First-principles data

## ScPuI6 (C2/m)
r²SCAN+rVV10 results
nearest-neighbour Sc–I distance: 2.90 Å
nearest-neighbour Pu–I distance: 3.08 Å

## CoIr3 (Pmmm)
r²SCAN results
largest sphere-integrated spin magnetic moment: 1.87 μ_B

## Ba3Y2MoO9 (P-3m1)
r²SCAN results
shear modulus μ: 71.4 GPa
modulus of elasticity: 181 GPa
Poisson's coefficient ν: 0.27
ρ: 5.93 g/cm^3
bulk modulus −V(∂P/∂V): 130 GPa
universal anisotropic index: 0.40

## Ir2 La1 Ti1 Zr1 (I-4m2)
r²SCAN results
nearest-neighbour Ti–Ir distance: 2.63 Å
nearest-neighbour Zr–Ir distance: 2.63 Å
nearest-neighbour La–Ir distance: 3.40 Å